Relaxed structures from a DFT study of the etch step *InCl2 + Cl2(g) → *InCl2-Cl + Cl (on 1 P), where Cl is shared with In (Cl2 splitting its Cl-Cl bond; once the site has reacted with 2 Cl2) on bare InP(110)

They can include metastable forms and reference structures, such as a clean host or a free molecule. Learned potentials proposed many of the starting structures, and made any amorphous part.

A slab (Cl4In30P30), relaxed in r2SCAN+rVV10 with the first 24 atoms held:
64
Lattice="12.4857 0 0 0 11.7716 0 0 0 30" pbc="T T F"
P 2.082 1.655 6
P 6.243 1.657 6.001
P 10.404 1.655 6
P 2.081 7.543 6.002
P 6.243 7.545 6.001
P 10.405 7.543 6.002
In 0 0.414 6.651
In 4.163 0.413 6.651
In 8.323 0.413 6.651
In 0 6.3 6.651
In 4.162 6.301 6.651
In 8.323 6.301 6.651
In 2.083 2.927 8.23
In 6.243 2.928 8.231
In 10.403 2.927 8.23
In 2.08 8.813 8.234
In 6.243 8.815 8.232
In 10.406 8.813 8.234
P 0 4.403 8.308
P 4.162 4.407 8.311
P 8.323 4.407 8.311
P 0 10.293 8.313
P 4.161 10.292 8.313
P 8.325 10.292 8.313
P 2.103 1.434 10.32
P 6.223 1.434 10.32
P 10.405 1.484 10.388
In 0.027 5.914 10.383
In 4.164 5.949 10.381
In 8.295 5.922 10.382
P 10.406 7.375 10.369
P 2.09 7.454 10.439
P 6.233 7.459 10.442
In 8.332 11.757 10.397
In 12.479 11.759 10.397
In 4.163 11.66 10.484
In 2.121 2.962 12.327
In 6.203 2.962 12.326
P 0.009 4.376 12.427
P 8.315 4.375 12.424
In 10.405 2.925 12.512
P 4.162 4.448 12.477
In 10.407 8.734 12.546
P 0.013 10.223 12.453
P 8.312 10.222 12.453
In 2.24 8.902 12.638
In 6.084 8.902 12.646
P 4.161 10.585 12.758
In 8.512 0.288 14.104
In 12.294 0.291 14.101
In 0.032 6.249 14.112
In 8.286 6.243 14.11
In 4.158 6.309 14.215
P 1.997 1.545 14.497
P 6.324 1.545 14.496
P 10.402 1.712 14.832
P 10.401 7.449 14.754
P 2.058 7.523 14.808
P 6.264 7.519 14.809
In 4.161 0.482 15.528
Cl 1.403 3.064 15.786
Cl 6.92 3.061 15.786
Cl 4.169 10.017 16.27
Cl 4.151 1.748 17.542

A slab (Cl6In30P30), relaxed in r2SCAN+rVV10 with the first 24 atoms held:
66
Lattice="12.4857 0 0 0 11.7716 0 0 0 30" pbc="T T F"
P 2.082 1.655 6
P 6.243 1.657 6.001
P 10.404 1.655 6
P 2.081 7.543 6.002
P 6.243 7.545 6.001
P 10.405 7.543 6.002
In 0 0.414 6.651
In 4.163 0.413 6.651
In 8.323 0.413 6.651
In 0 6.3 6.651
In 4.162 6.301 6.651
In 8.323 6.301 6.651
In 2.083 2.927 8.23
In 6.243 2.928 8.231
In 10.403 2.927 8.23
In 2.08 8.813 8.234
In 6.243 8.815 8.232
In 10.406 8.813 8.234
P 0 4.403 8.308
P 4.162 4.407 8.311
P 8.323 4.407 8.311
P 0 10.293 8.313
P 4.161 10.292 8.313
P 8.325 10.292 8.313
P 2.117 1.41 10.323
P 6.221 1.423 10.328
P 10.404 7.364 10.334
P 10.403 1.474 10.39
In 0.035 5.933 10.352
In 8.281 5.944 10.351
In 4.163 5.96 10.367
P 2.088 7.456 10.434
P 6.23 7.463 10.442
In 8.328 11.737 10.445
In 12.484 11.751 10.413
In 4.176 11.618 10.525
In 2.098 2.99 12.28
In 6.204 3.006 12.288
P 12.443 4.36 12.349
P 8.342 4.394 12.366
P 4.146 4.469 12.425
In 10.373 8.824 12.406
P 0.054 10.195 12.482
P 8.287 10.268 12.535
In 10.368 2.834 12.564
In 2.292 8.846 12.65
In 6.109 8.867 12.671
P 4.18 10.545 12.81
In 12.238 0.241 14.139
In 0.325 6.064 14.123
In 8.038 6.094 14.171
In 4.183 6.05 14.439
P 10.441 7.115 14.394
P 1.86 1.737 14.547
P 6.451 1.776 14.535
In 8.449 0.024 14.565
P 10.366 1.671 14.85
P 2.149 7.517 14.864
P 6.19 7.525 14.889
In 4.183 1.733 15.701
Cl 0.943 3.22 15.715
Cl 7.357 3.261 15.718
Cl 10.517 8.453 15.963
Cl 4.135 4.23 16.297
Cl 7.889 10.671 16.568
Cl 3.97 0.643 17.745

A slab (Cl4In30P30), relaxed in r2SCAN+rVV10 with the first 24 atoms held:
64
Lattice="12.4857 0 0 0 11.7716 0 0 0 30" pbc="T T F"
P 2.082 1.655 6
P 6.243 1.657 6.001
P 10.404 1.655 6
P 2.081 7.543 6.002
P 6.243 7.545 6.001
P 10.405 7.543 6.002
In 0 0.414 6.651
In 4.163 0.413 6.651
In 8.323 0.413 6.651
In 0 6.3 6.651
In 4.162 6.301 6.651
In 8.323 6.301 6.651
In 2.083 2.927 8.23
In 6.243 2.928 8.231
In 10.403 2.927 8.23
In 2.08 8.813 8.234
In 6.243 8.815 8.232
In 10.406 8.813 8.234
P 0 4.403 8.308
P 4.162 4.407 8.311
P 8.323 4.407 8.311
P 0 10.293 8.313
P 4.161 10.292 8.313
P 8.325 10.292 8.313
P 2.105 1.433 10.337
P 6.219 1.433 10.336
P 10.404 1.484 10.397
In 0.02 5.929 10.37
In 8.303 5.933 10.372
In 4.162 5.955 10.364
P 2.089 7.448 10.427
P 10.406 7.387 10.364
P 6.234 7.45 10.427
In 8.326 11.759 10.396
In 12.483 11.759 10.396
In 4.162 11.634 10.52
In 2.088 3.023 12.297
In 6.237 3.023 12.296
P 8.342 4.429 12.431
P 12.469 4.428 12.431
P 4.163 4.452 12.42
P 0.05 10.176 12.427
P 8.274 10.176 12.428
In 10.405 2.938 12.515
In 10.405 8.73 12.549
In 2.289 8.839 12.65
In 6.035 8.84 12.651
P 4.161 10.566 12.802
In 8.532 0.206 14.08
In 12.279 0.206 14.081
In 0.05 6.277 14.16
In 8.273 6.277 14.16
In 4.162 6.058 14.407
P 1.857 1.708 14.544
P 6.468 1.708 14.543
P 10.405 1.655 14.814
P 2.117 7.489 14.82
P 6.207 7.489 14.821
P 10.405 7.478 14.775
In 4.163 1.667 15.67
Cl 0.938 3.128 15.765
Cl 7.387 3.128 15.765
Cl 4.163 4.148 16.242
Cl 4.167 0.545 17.715

A slab (Cl6In30P30), relaxed in r2SCAN+rVV10 with the first 24 atoms held:
66
Lattice="12.4857 0 0 0 11.7716 0 0 0 30" pbc="T T F"
P 2.082 1.655 6
P 6.243 1.657 6.001
P 10.404 1.655 6
P 2.081 7.543 6.002
P 6.243 7.545 6.001
P 10.405 7.543 6.002
In 0 0.414 6.651
In 4.163 0.413 6.651
In 8.323 0.413 6.651
In 0 6.3 6.651
In 4.162 6.301 6.651
In 8.323 6.301 6.651
In 2.083 2.927 8.23
In 6.243 2.928 8.231
In 10.403 2.927 8.23
In 2.08 8.813 8.234
In 6.243 8.815 8.232
In 10.406 8.813 8.234
P 0 4.403 8.308
P 4.162 4.407 8.311
P 8.323 4.407 8.311
P 0 10.293 8.313
P 4.161 10.292 8.313
P 8.325 10.292 8.313
In 4.154 0.046 10.33
P 2.063 1.487 10.389
P 6.257 1.477 10.4
P 10.408 1.499 10.394
In 4.157 5.918 10.389
In 8.35 5.915 10.379
In 12.467 5.918 10.37
P 2.07 7.408 10.39
P 6.255 7.399 10.392
P 10.41 7.443 10.419
In 8.357 11.748 10.428
In 12.467 11.747 10.422
P 4.182 10.15 12.256
In 6.178 3.033 12.418
P 8.324 4.394 12.416
P 12.461 4.4 12.391
In 2.054 2.935 12.501
P 4.104 4.455 12.48
P 8.35 10.323 12.541
In 10.399 2.899 12.566
In 6.333 8.749 12.6
In 2.021 8.759 12.596
P 0.007 10.338 12.564
In 10.418 8.785 12.66
Cl 4.182 11.585 13.779
In 0.017 0.497 14.218
In 0.024 6.154 14.188
In 8.309 6.187 14.19
In 4.155 6.328 14.192
In 8.531 0.269 14.403
P 2.079 1.849 14.842
P 6.492 1.868 14.75
P 10.415 7.418 14.832
P 2.047 7.523 14.819
P 6.265 7.515 14.826
P 10.468 1.764 14.857
Cl 1.096 3.48 15.805
Cl 7.386 3.456 15.797
Cl 7.796 10.766 16.501
In 5.753 0.481 16.838
Cl 3.983 10.75 17.049
Cl 6.121 1.801 18.719
